Simulation summary

r2SCAN+rVV10 gives a gain peak (mostly the wag of CH2 bonded to C and O) in the infrared difference spectrum (after less before, reacting groups only, field normal to the surface, 20 cm-1 line width) of the step O-H* + Si(OEt)4 → O-Si(OEt)3* + EtOH on a-InGaZnO4 terminated by OH at an areal density of 6.9 nm⁻² (1.2 nm² cell) (remark: not checked against measurements; one small patch, and a learned potential made the glass; the product may have lower forms) an IR intensity increase ΔI per cell, as one line of the same peak height of 4.4 km/mol.
r2SCAN+rVV10 gives a gain peak (mostly the O-H stretch of OH bonded to Si) in the infrared difference spectrum (after less before, reacting groups only, field normal to the surface, 20 cm-1 line width) of the step Al-O-H* + HfCl4 → Al-O-HfCl3* + HCl (earlier: AlMe3 monomer binds at O-H and loses Me as CH4, then H2O replaces the grafted group's Me with OH, releasing CH4 (twice)) on α-cristobalite SiO2(101) surface with 4.9 single silanol groups per nm² (1.6 nm² cell) (remark: not checked against measurements; the product may have lower forms) an IR intensity increase ΔI per cell, as one line of the same peak height of 10 km/mol.
r2SCAN+rVV10 predicts that a gain peak (mostly the symmetric C-H stretch of CH3 bonded to Al) in the infrared difference spectrum (after less before, reacting groups only, field normal to the surface, 20 cm-1 line width) of the step AlMe3 → AlMe2* + Me* on uncovered (111) face of rhodium (1.0 nm² cell) (remark: not checked against measurements; the product may have lower forms) has an IR intensity increase ΔI per cell, as one line of the same peak height of 7.2 km/mol.